DFT results

Crystal	Space group	Theory	Result
triclinic CsGeTaS5	P-1, #2	r2SCAN with the gap of HSE06, with independent particles	imaginary part of the film's refractive index at 532 nm 0.47; thin-film refractive index (n) at λ = 532 nm 2.72
In3AlP4	I-42m	r2SCAN+rVV10 with independent particles and HSE06's gap	spread in the absorption edge across light polarizations 0.06 eV; ε∞ (IPA) 8.58; abs. coeff. (589 nm) 1.02 per μm